Calculated properties

1. La2Sc8AlInN12 (C2/m): mBJ theoretical band gap 1.6 eV
2. AlGa$_{4}$PAs$_{4}$ (Cm), Sn-for-As substitution (site 3 of 4), 1 in every 12 substituted: GGA-PBE theoretical energy gap between occupied and unoccupied states 0.000 eV
3. zinc-blende SiGe (110), hydrogen-terminated film, 15.8 Å thick: PBE+rVV10L electron affinity χ 3.6 eV
4. antifluorite K$_{2}$S (111), 4.3 Å thick layer: LAK (remark: doubtful: it includes the strain energy of another functional's geometry) surface energy per unit area 0.2 J/m2
5. CdO (Fm-3m), (110) surface, 5.1 Å film: GGA-PBEsol E$_{vac}$ − E$_{F}$ 4.9 eV
6. BiSbSe2Te (R3m), sheet, 2 layers: HSE06@PBE IP 5.5 eV
7. Ga$_{4}$Na (I4/mmm): rev-vdW-DF2 density of electronic states g(E) within roughly 0.2 eV on either side of the Fermi level 0.208 states/eV per atom
8. HfNb2CN2 (P-3m1): GGA-PBEsol density of electronic states g(E) within roughly 0.4 eV on either side of the Fermi level 0.360 states/eV per atom
9. vacancy-ordered double perovskite SnRb$_{2}$Cl$_{6}$ (111), 11.7 Å thick layer: PBE0@PBE electron affinity χ 3.4 eV
10. PdPtGe$_{2}$ (P2$_{1}$/m): LDA (remark: doubtful: it includes the strain energy of another functional's geometry) enthalpy of formation -0.5 eV atom⁻¹
11. CdInAlO4 (R3m), (11-20) surface, 8.4 Å film: GGA-PBE average nearest-neighbour interatomic distance 1.985 angstrom, extent of the slab's atomic coordinates along the surface normal 7.394 angstrom, min. internuclear distance 1.791 angstrom
12. ThCr2Si2-type Co$_{2}$SrP$_{2}$ (101) (I4/mmm), 7.1 Å thick layer: LDA density of electronic states g(E) within roughly 0.2 eV on either side of the Fermi level 0.538 states/eV per atom
13. LuYO$_{3}$ (11$\bar{2}$0) (P3m1), 3.6 Å thick layer: r²SCAN surface energy per unit area 1.4 J/m2
14. rock-salt PbSe (110), 8.6 Å thick layer: GGA-PBEsol surface energy per unit area 0.4 J/m2
15. Zn$_{3}$Cd$_{2}$PbSe$_{6}$ (Cm): GGA-PBE lattice constant a 15.38 angstrom, b lattice parameter 4.217 angstrom, unit-cell parameter c 10.71 angstrom
16. 4H-ZnS: r²SCAN lattice constant a 3.808 angstrom, unit-cell parameter c 12.46 angstrom; vs experiment: a = 3.82, c = 12.48 Å (4H)